First-principles data

We ran PBEsol+D3 on SrCaBi2O6 in R3 and found that its aggregate shear-wave velocity VS is 2.605 km s⁻¹ and its Debye temperature derived from elastic moduli is 346.9 K.